First-principles data

- elementary step Si2H6* → SiH3SiH2* + H* on O-covered Ru(0001) with 11.8 preadsorbed O atoms per nm², 1.02 nm² cell: r²SCAN+rVV10//rev-vdW-DF2 (remark: the same calculation in rev-vdW-DF2 missed its lab check on clean surfaces' barriers) reverse activation barrier from the separately adsorbed products 0.88 eV
- GaN(0001) slab with its topmost Ga atoms present as 75% Ga–NH2 and 25% Ga–NH3, band of the wag of NH2 bonded to Ga (mixed with the rock of NH2 bonded to Ga; the highest in wavenumber of 3 such; 6 modes per cell), 1.0 nm² cell: r²SCAN+rVV10 (remark: the slab has an unscreened polarization field) share of the named motion in the band 60 %
- zinc-blende GaAs (F-43m), interstitial C, charge +1, spin 1/2, about C2v symmetry, nucleus: As with 4 Ga at 2.43 to 2.46 Å, 5.55 Å from the atom with the most spin, mean of 4 alike: HSE06 hybrid DFT quadrupole coupling eQVzz/h of ⁷⁵As 6.53 MHz, field-gradient asymmetry η 0.76, net spin on the atom (in its Voronoi cell) 0.012 electrons, net s spin on the atom (in its PAW sphere) 0.001 electrons, net p spin on the atom (in its PAW sphere) 0.006 electrons
- gas-phase reaction Si(NMe2)3(OSiH3) → Si(NMe2)3 + OSiH3: CCSD(T)//PBE0-D3(BJ) (remark: not checked against measurements) bond dissociation enthalpy at 298 K 590.8 kJ/mol